DFT results

Q: What does AM05 give for Sc$_2$InAlN$_4$ (space group Cm, no. 8)?
A: The hole mass (harmonic mean over directions) is 0.475 m_e.